slab model of the tetragonal ZrO₂ (110) surface (P42/nmc, free-standing, 2 cation layers), indexed on a 3.6 × 3.6 × 5.2 Å cell, bare, held to its symmetry | r²SCAN+rVV10 (remark: not checked against measurements; keeps its phase only while its symmetry is held; the k-mesh can miss a band edge) | electron affinity (from the bulk band edge, mean of both faces) 2.90 eV
slab model of the orthorhombic Pca21 HfO₂ (010) surface (free-standing, 3 cation layers), polar axis c, bare | one-shot HSE06 on r²SCAN+rVV10 orbitals and geometries (remark: not checked against measurements; it may have no barrier to the lower form; only metastable; the k-mesh can miss a band edge) | electron affinity (from the bulk band edge, face with the higher vacuum level) 2.61 eV | electron affinity (from the bulk band edge, face with the lower vacuum level) 2.39 eV
a free-standing (110) film of 7 cation layers cut from polar orthorhombic (Pca21) Hf0.5Zr0.5O2, polar axis c, Hf and Zr in alternate planes, bare | HSE06 on r²SCAN+rVV10 geometries (remark: not checked against measurements; the k-mesh can miss a band edge) | electron affinity (from the bulk band edge, face with the higher vacuum level) 1.25 eV | electron affinity (from the bulk band edge, face with the lower vacuum level) 1.10 eV